Computed values

Calculations on calcium-doped HfO$_2$ in the polar Pca2_1 phase, Ca on 9.38% of cation sites with compensating V_O on 4.69% of O sites (zero external stress, random alloy modelled by one Hf$_{29}$Ca$_3$O$_{61}$ SQS) with r2SCAN+rVV10 (remark: not checked against measurements; the polar phase is strongly distorted; a more distorted form of the stress-free polar phase is lower) yield a unit-cell parameter a of 5.195 angstrom, a unit-cell dimension along the b axis of 5.059 angstrom and a lattice parameter c of 5.100 angstrom.
With r2SCAN+rVV10, we obtain for B1-phase ZnO with Mg occupying 33.3% of cation sites (zero external stress, random alloy modelled by one Zn$_{32}$Mg$_{16}$O$_{48}$ SQS) (remark: not checked against measurements) a unit-cell parameter a of 4.235 angstrom.